First-principles data

baddeleyite-type HfO₂, Sn_Hf–Liᵢ, charge 0, spin 1/2, about C1 symmetry, nucleus: O with 2 Hf at 2.03 to 2.12 Å, 1 Sn at 2.18 Å and 1 Li at 2.21 Å, 2.18 Å from the atom with the most spin by PBEsol on HSE06 geometries (remark: this charge is never the stable one) => Fermi contact hyperfine coupling a_iso of ¹⁷O -78.1 MHz, ¹⁷O dipolar hyperfine coupling T (A∥ = a_iso + 2T) -10.7 MHz, ¹⁷O quadrupolar coupling constant CQ -2.42 MHz, Voronoi spin population of the atom 0.077 electrons
alpha-quartz SiO2 [P3221], C on O's site next to F on O's site, net spin 1 μB at charge +2 and 0 μB at charge +1, in a metastable form at charge +1 by r2SCAN meta-GGA (remark: one charge is never the lowest (negative U); a lower electronic state was found; the pair isn't bound at some charges; one vibration describes it poorly; such barriers missed their lab check, and real ones can be far lower) => activation barrier for capture of an electron at charge +2, Marcus model 0.74 eV, classical thermal barrier for hole capture from the 1D configuration-coordinate model, starting charge state +1 0.04 eV, non-radiative hole-capture barrier by Marcus theory, starting from charge state +1 0.02 eV
reaction Ru(Me-amd)2(CO)2* → Ru(CH3NC(CH3)NCH2)(Me-amd)(CO)2* + H* on Ru(0001) precovered with 12.6 Si per nm², 1.59 nm² cell, Me-amd: N,N'-dimethylacetamidinate by harmonic transition-state theory on r2SCAN+rVV10//rev-vdW-DF2 (remark: the same calculation in rev-vdW-DF2 missed its lab check on clean surfaces' barriers; the surface itself rearranges; an adsorbed state may be short-lived; the layer has a lower arrangement that the search missed; the search may have missed a lower arrangement of the layer) => log10 of the forward rate constant in s⁻¹ at 200 °C 7.8, log10 of the forward rate constant in s⁻¹ at 300 °C 8.5, log10 of the forward rate constant in s⁻¹ at 400 °C 9.0
Mo [Im-3m], Ru-F pair (Ru on Mo's site and F off-centre on a vacant Mo site), 108-site supercell, 3.75 Å apart, on lattice sites 4.46 Å apart, sharing 2 host neighbours, F beside 5 Mo by r2SCAN meta-GGA => d_min(F-Mo) 2.17 Å, displacement of F from the ideal lattice site 1.08 Å
wurtzite AlN [P63mc], Be on Al's site next to a vacancy of Al, charge -1, spin 3/2, about Cs symmetry, nucleus: Al with 4 N at 1.87 to 1.91 Å, 3.67 Å from the atom with the most spin, mean of 2 alike by r2SCAN on HSE06 geometries (remark: a state with opposed spins is lower; the ground state is unsure; the isotropic part lacks core polarization) => isotropic hyperfine parameter a for ²⁷Al -8.98 MHz, ²⁷Al anisotropic hyperfine constant b (A∥ = a + 2b) 0.28 MHz
2H-Se₂W, point defect N_Se, 2H, expt. lattice, q = -1, defect point group C_3v by RPBE => mean N–W distance (defect N to 3 W neighbours) 2.030 Å
gas-phase dissociation Zr(vinyl)(NMe2)3 → Zr(NMe2)3 + C2H3 by B2GP-PLYP-D3(BJ)//ωB97X-D3(BJ) (remark: not checked against measurements) => 0 K bond dissociation energy 3.64 eV
wurtzite GaN [P6₃mc], Nᵢ–Nᵢ, charge 0, C1 symmetry, local vibrational mode: the 7th highest of 7 found about its light atoms, mostly of atoms other than the defect's N and N, in a phonon gap by r2SCAN meta-GGA (remark: its lab check passed, but had no case like this) => ¹⁴N → ¹⁵N isotope shift of the harmonic frequency with both defect N atoms substituted -0.4 1/cm, Δω_harm (¹⁴N → ¹⁵N, one N at 1.36 Å from the defect N) -4.4 1/cm
monoclinic O₂Zr [P2₁/c], Al_Zr–Cl_O, charge 0, on the O site with 3 Zr at 2.05 to 2.16 Å, atom: Zr with 6 O at 2.05 to 2.24 Å and 1 Cl at 2.50 Å, 2.5 Å from the defect by PBEsol ΔSCF on r2SCAN geometries (remark: such values missed their lab check, which had only other elements) => EB(Zr 3d) − EB(Zr 3d, perfect crystal) 0.03 eV
ZB InP, point defect Na_In, charge -1, spin 1/2, about C3v symmetry, nucleus: Na with 4 P at 2.66 to 2.79 Å, part of the defect, 2.79 Å from the atom with the most spin by HSE06 hybrid DFT (remark: the isotropic part lacks core polarization) => principal component of the sodium-23 hyperfine interaction closest to zero -5.06 MHz, intermediate-magnitude principal value of the ²³Na hyperfine tensor -5.06 MHz, principal ²³Na hyperfine coupling constant (largest in magnitude) 15.6 MHz
amorphous In-Ga oxide (In:Ga = 1:1), In atom (bonded to 5 O; 2.80 Å from the defect) at interstitial H (charge +1; as a hydroxyl; nearest metals Ga at 2.4 Å, Ga at 2.7 Å, In at 2.8 Å, In at 2.8 Å and In at 2.8 Å) by r2SCAN meta-GGA (remark: such values missed their lab check, which had only other elements; a learned potential made the glass; the sign means little, as η is near 1) => QCC C_Q for In-115 -232 MHz, η (EFG) 0.98
rutile SnO2 [P42/mnm], Ca on Sn's site, charge +1, spin 3/2, about Cs symmetry, nucleus: Ca with 6 O at 2.16 to 2.36 Å, part of the defect, 2.29 Å from the atom with the most spin by DD-PBE0 on HSE06 geometries (remark: the ground state is unsure) => ⁴³Ca quadrupolar coupling constant CQ -4.65 MHz, Voronoi spin population of the atom -0.010 electrons
amorphous In-Zn oxide (In:Zn = 1:2), O atom (bonded to 4 Zn; 3.71 Å from the defect) at an O vacancy holding two H (charge +2; as one H on metal and a hydroxyl; the missing O was bonded to 2 In and 1 Zn; nearest metals Zn at 1.9 Å, In at 2.0 Å, In at 2.0 Å, In at 3.2 Å and Zn at 3.9 Å) by r2SCAN meta-GGA (remark: not checked against measurements; a learned potential made the glass; without the cell's charged background, about 0.2 eV higher per unit of positive charge; with the core hole its sign may differ) => initial-state O 1s core-level shift (CLS) from the mean O binding energy in the defect-free film 0.14 eV, initial-state O 1s core-level binding energy shift relative to the same atom in the defect-free structure 0.04 eV
reaction Ir(C2H4)2(acac)* → Ir(C2H4)2* + acac* on Ir(111) precovered with 5.6 CO per nm², 1.61 nm² cell, acac: acetylacetonate by optB88-vdW//rev-vdW-DF2 (remark: the same calculation in rev-vdW-DF2 missed its lab check on clean surfaces' barriers; DFT didn't follow the whole path) => activation energy (Ea) relative to the adsorbed reactant state 0.68 eV, apparent activation energy relative to the gas-phase reactant -1.01 eV
extra Mo atom in borophosphosilicate glass with 3 B and 2 P per 14 Si, charge state +1, EF at midgap, averaged over the lowest-energy site of each cell by r2SCAN+rVV10 on r2SCAN geometries (remark: not checked against measurements; the glass is a bond-switching model) => insertion energy relative to bulk Mo 3.25 eV, solution energy relative to a free Mo atom -2.74 eV
a-InGaZnO (In:Ga:Zn = 2:3:1), O atom (bonded to 3 In and 1 Zn; 2.68 Å from the defect) at interstitial H (charge -1; as H on metal; nearest metals In at 1.8 Å, Ga at 1.9 Å, In at 2.5 Å, Zn at 2.6 Å and In at 3.2 Å) by r2SCAN meta-GGA (remark: not checked against measurements; a learned potential made the glass; usually not the lowest form at this charge; without the cell's charged background, about 0.2 eV higher per unit of positive charge; with the core hole its sign may differ) => initial-state O 1s core-level shift (CLS) from the mean O binding energy in the defect-free film 0.26 eV, initial-state O 1s core-level binding energy shift relative to the same atom in the defect-free structure -0.24 eV
wurtzite OZn [P6₃mc], Cu_Zn–Li_Zn, charge 0, spin 1, about Cs symmetry, nucleus: Zn with 4 O at 1.95 to 2.04 Å, 3.23 Å from the atom with the most spin, mean of 2 alike by PBEsol on HSE06 geometries (remark: the isotropic part lacks core polarization) => isotropic hyperfine coupling constant of ⁶⁷Zn -3.07 MHz, b(⁶⁷Zn) (hyperfine convention A∥ = a + 2b) -0.73 MHz
the aqueous cleavage of the Si-N bond of Si(NH2)2-NH in the ring Si(NH2)2NH(SiH2NH) (a cluster model of silicon nitride) by water (helped by H3PO4), 3 further explicit waters, etchant at 1 mol/L, associative path by ωB97M-V/SMD//B3LYP-D4 (remark: this method missed its lab check) => Gibbs free energy of the fourth intermediate (adduct) relative to the separated reactants at 25 °C -71.2 kJ/mol, relative Gibbs energy of adduct IM6 at 25 °C (separated reactants = 0) -85.0 kJ/mol, ΔG‡ of the Si-N bond-breaking transition state TS6 with respect to the separated reactants at 25 °C -83.0 kJ/mol
pristine GaAs (110) facet, N atom (in H3N2; bonded to H and N, and to Ga of the surface) of the adsorbed product of the step N2H4 → NHNH2* + H* (N2H4 dissociates at a bond to H), adsorption density 0.74 nm⁻² by r2SCAN ΔSCF on r2SCAN+rVV10 geometries (remark: not checked against measurements; the product may have lower forms) => BE(N 1s) − BE(N 1s, N bonded to 2 H and N in N₂H₄ gas) -2.67 eV, initial-state contribution to the N 1s core-level shift relative to N bonded to 2 H and N in gas-phase N₂H₄ 0.62 eV, N 1s BE shift due to final-state effects (ref. N bound to 2 H and N in N₂H₄ vapour) -3.29 eV
dissociation of adsorbed Si₂Cl₆ into adsorbed SiCl₂SiCl₃ and Cl on the Si-terminated C54-TiSi₂(111) surface precovered with 1.7 C₆H₆/nm², supercell area of 1.82 nm² by r2SCAN+rVV10//rev-vdW-DF2 (remark: the same calculation in rev-vdW-DF2 missed its lab check on clean surfaces' barriers; the clean surface's cell may differ in width; it binds differently on the clean surface) => difference in gas-referenced transition-state energy between the covered and clean surfaces (covered − clean) -0.32 eV
a-Ga₂O₃, Ga atom (bonded to 5 O at 1.89 to 2.00 Å), defect-free, melt-quenched sample 8 by r2SCAN meta-GGA (remark: such values missed their lab check; a learned potential made the glass) => ⁷¹Ga QCC (C_Q) -16.3 MHz, η (EFG) 0.44
zinc-blende ZnS [F-43m], interstitial Co by r2SCAN with HSE06 band edges (remark: a lower state may be missing; less sure for a partly filled d or f shell; the host's gap may be too narrow) => ε(2+/+) − Ev 0.82 eV, Ec − ε(2+/+) 2.55 eV, ε(+/0) − Ev 2.82 eV, Ec − ε(+/0) 0.55 eV
low-density a-InGaZnO₄ model with ρ = 5.24 g·cm⁻³, O atom (neighbours Ga at 1.95 Å (which has 5 O), In at 2.07 Å (5 O), In at 2.07 Å (6 O)), pristine, quenched model 6, 1 eV broadening, energies calibrated against the measured ZnO peak by r2SCAN with a full core hole (remark: not checked against measurements; a learned potential made the glass) => oxygen K-edge photoabsorption cross section at peak 1 of 4 0.90 Mb, cross section at the 2nd of 4 maxima in the O K-edge NEXAFS 0.72 Mb, O K-edge XANES peak cross-section (peak 3 of 4) 0.66 Mb, σ_abs at the 4th of 4 O K-edge maxima 0.66 Mb
a shorted capacitor of tetragonal (P42/nmc) Hf0.5Zr0.5O2 (100) between O-ended IrO2(100) electrodes, 8 cation planes thick, ordered alloy, clamped to the polar phase's lattice, pseudocubic indices, fourfold axis in the plane along the polar phase's long axis, rutile IrO2 strained to fit the film, abrupt single-domain model by r2SCAN+rVV10 (remark: not checked against measurements; an electrode reconstructed) => zero-field OOP polarization of the mid-film geometry (ref. cubic fluorite) 0.1 μC/cm2, electric flux density D at mid-thickness of the film 0.1 μC/cm2, out-of-plane strain at the film center relative to bulk with the same in-plane lattice parameters 0.0 %
a-InGaZnO (In:Ga:Zn = 1:1:2), O atom (neighbours Zn at 1.88 Å (which has 3 O), In at 2.12 Å (5 O), In at 2.19 Å (5 O); 2.44 Å from the defect) at an O vacancy (charge +2; the missing O was bonded to 1 In and 3 Zn; nearest metals In at 2.1 Å, Zn at 2.3 Å, Zn at 2.5 Å, Zn at 2.8 Å and Ga at 3.4 Å), broadened by 1 eV, energy scale aligned to the experimental peak of ZnO by r2SCAN with half a core hole (remark: such values missed their lab check; a learned potential made the glass) => O K-edge onset energy (σ = 0.25 Mb) 530.92 eV, O K-edge XAS centroid (528–548 eV) 538.28 eV, photon energy of the 1st of 3 absorption maxima at the oxygen K edge 532.5 eV, O K-edge photoabsorption peak location (no. 2 of 3) 536.3 eV, position of the 3rd of 3 oxygen K-edge X-ray absorption peaks 540.4 eV
hydroxylated α-Al2O3(0001), with 15.3 bridging OH per nm², reaction O-AlMe(OiPr)* + O → O-AlMe(OCMe2)* + OH (hydrogen abstraction by a radical; following O-H* + AlMe2(OiPr) → O-AlMe(OiPr)* + CH4; the grafted Al is bonded to one O and one OH of the surface), 1.37 nm² cell by RPBE//r2SCAN+rVV10 (remark: not checked against measurements; other bonds change too) => reaction energy from separated reactants to separated products -0.66 eV
the aqueous cleavage of the W-O bond of WO2(OH)-OWO2OH (a cluster model of WO3) by acid hydrolysis with H3O⁺, 2 further explicit waters, etchant at 1 mol/L, hydrolysis by PBE0-D3(BJ)/SMD//B3LYP-D4 (remark: this method missed its lab check; rough, as its top isn't a saddle; the metal has fewer neighbors than in many solids, so may react far more easily than its film; the metal may hold too few waters; ωB97M-V's barriers on metals are below measured ones; forms with a further bridge, which can be much lower, were left out) => maximum Gibbs energy rise from the reactants or any minimum to a later transition state at 25 °C 31.6 kJ/mol, base-10 logarithm of the per-bond Eyring rate in s⁻¹ at 25 °C and an etchant concentration of 1 mol L⁻¹ 7.3
O interstitial near the amorphous Al₂O₃/amorphous InGaZn₄O₇ interface, 4.3 Å into the amorphous InGaZn4O7 from interface 1, bonded to 1 Ga + 1 In + 2 Zn at charge 0, bonded to 2 Al + 1 In + 1 Zn at charge -2 by TASK (remark: one site in one model; the glass itself may hold the carrier; includes a wider rearrangement of the stack; the defect moves or rebonds away from this site; not converged with the cell's size; its depth differs with its charge; the same calculation in HSE06 missed its lab check) => (0/-2) charge transition level above the VBM of amorphous InGaZn₄O₇ 0.68 eV
A-type La₂O₃, point defect Hf_La, charge +1, on the O site with 4 La at 2.37 to 2.45 Å, atom: O with 4 La at 2.30 to 2.57 Å and 3 O at 2.85 to 2.87 Å, part of the defect by PBEsol ΔSCF on r2SCAN geometries (remark: such values missed their lab check) => ΔEB(O 1s) relative to the perfect-crystal O site average -0.02 eV
transition state of the gas-phase ligand exchange Ti(N(CH3)2)3Cp + AlH3 → TiH(N(CH3)2)3 + AlH2Cp, singlet channel, step 1 out of 2 by ωB97X-D3(BJ) => distance between the Al and C atoms that become bonded in the reaction 2.27 Å, Al-C Mayer bond order (bond formed by the reaction) 0.42
amorphous gallium zinc oxide with an atomic Ga:Zn ratio of 1:5, O atom (bonded to 4 Zn; 2.82 Å from the defect) at an O vacancy (charge +2; the missing O was bonded to 4 Zn; nearest metals Zn at 1.6 Å, Zn at 1.9 Å, Zn at 2.2 Å, Zn at 2.5 Å and Zn at 3.1 Å) by HSE06 on r2SCAN geometries (remark: such values missed their lab check; a learned potential made the glass; includes a lasting rearrangement of the glass) => ¹⁷O quadrupole coupling C_Q (eQV_zz/h) 3.44 MHz
O vacancy with 2 La in place of 2 Hf beside it near the interface of amorphous HfO2 on monolayer MoS2, distance from interface 1 into the amorphous HfO₂: 1.1 Å by HISS (remark: one site in one model; the defect moves or rebonds away from this site; a nearby site is lower; a lower state of another sort isn't counted; includes a wider rearrangement of the stack; the same calculation in HSE06 missed its lab check) => trap energy above the valence band of 1L MoS₂, +1/0 transition 0.36 eV